Simulation summary

4H-ZnS, iron-on-zinc substitution (Fe$_{\mathrm{Zn}}$), site 2a at 0 0 0; r2SCAN with HSE06 band edges; zero phonon line (electron capture at charge +1): 2.31 eV; relaxation energy (electron capture at charge +1): 0.28 eV; mean phonon energy (electron capture at charge +1): 33 meV; lower bound on the Huang Rhys factor (electron capture at charge +1): 8.5; classical barrier to nonradiative capture (electron capture at charge +1): 3.76 eV; emission peak if radiative (electron capture at charge +1): 2.04 eV
Hf$_x$Mn$_{1-x}$B$_2$ (x = 0.75) in P6/mmm, chemically disordered alloy; DFT (r2SCAN); formation energy: -0.82 eV per atom
sphalerite-type CdSe, selenium antisite on the cadmium site (Se$_{\mathrm{Cd}}$); r2SCAN+rVV10 with HSE06 band edges; transition level above valence band (-1/-2): 1.51 eV; transition level below conduction band (-1/-2): 0.02 eV
Mg$_5$ZnO$_6$ in C2/m, zinc self-interstitial (Zn$_{\mathrm{i}}$); hybrid DFT (HSE06) (remark: further charges may be stable); transition level above valence band (+2/+1): 3.86 eV; transition level below conduction band (+2/+1): 1.64 eV; transition level above valence band (+1/0): 4.52 eV; transition level below conduction band (+1/0): 0.98 eV
BiCuOTe in P4/nmm, copper diffusing interstitially, ion charge: 1, path: the easiest; HSE06 on a learned potential's paths; migration barrier: 0.07 eV
Lu$_3$ScO$_6$ in R-3, neutral scandium vacancy defect (Vac$_{\mathrm{Sc}}$), site 3a at 0 0 0, Sc-rich; DFT (r2SCAN); unrelaxed formation energy: 15.05 eV; change of net moment: 1 μB
zircon LuVO$_4$, oxygen self-interstitial (O$_{\mathrm{i}}$), in the growth that favours it most; r2SCAN with HSE06 band edges; formation energy with Fermi level at valence band top (charge +2): 1.42 eV; formation energy with Fermi level at valence band top (charge +1): 1.50 eV; formation energy with Fermi level at valence band top (charge 0): 2.57 eV; formation energy with Fermi level at valence band top (charge -1): 5.89 eV; formation energy with Fermi level at valence band top (charge -2): 8.95 eV
Ba$_3$Al(BO$_3$)$_3$ in R-3, nitrogen-on-oxygen substitution (N$_{\mathrm{O}}$), site 18f at 0.03 0.89 0.13; hybrid DFT (HSE06); transition level above valence band (+1/0): 0.62 eV; transition level below conduction band (+1/0): 5.72 eV; transition level above valence band (0/-1): 2.61 eV; transition level below conduction band (0/-1): 3.73 eV
BaBiSbO6 in P-31c, Sb vacancy; DD-RSH-CAM; transition level above valence band (+3/+1): 2.89 eV; transition level below conduction band (+3/+1): 2.06 eV; transition level above valence band (+1/0): 3.24 eV; transition level below conduction band (+1/0): 1.71 eV
paralaurionite (Pb(OH)Cl), nitrogen-on-oxygen substitution (N$_{\mathrm{O}}$); r2SCAN+rVV10 with HSE06 band edges; zero phonon line (electron capture at charge 0): 2.65 eV; relaxation energy (electron capture at charge 0): 0.74 eV; mean phonon energy (electron capture at charge 0): 34 meV; lower bound on the Huang Rhys factor (electron capture at charge 0): 21.9; classical barrier to nonradiative capture (electron capture at charge 0): 1.23 eV; emission peak if radiative (electron capture at charge 0): 1.91 eV
ZrAuZnSn(111) in Pmmm, ZrAuZnSn termination above ZrAuZnSn; DFT (r2SCAN); tensile surface stress averaged over directions: 1.5 N/m
Zn0.629Sn0.371Se in F-43m, random alloy; DFT (r2SCAN) (remark: The cell didn't keep the structure that is given, since its atoms moved up to 2.2 Å from their sites, so its values are those of a distorted form); formation energy: -0.57 eV per atom